DFT results

crystal & case & method & remark & valence band maximum below the vacuum level [eV] \\
\hline
Sn3GeSSe7 & sheet, +1% biaxial strain in its plane & SCAN & doubtful & 6.27 \\